Computed values

crystal; system; method; remark; m_spin(coated FM slab) − m_spin(uncoated FM slab) [μB per molecule]
Ni(111) (clean surface); ordered monolayer of the alcohol C4H10O (R-OH → RO* + ½ H2, R = butyl), coverage 3.85 molecules nm⁻², 1 per surface cell; r²SCAN+rVV10 on rev-vdW-DF2 geometries; "not checked against measurements; uncertain by about 0.2 μB"; -0.2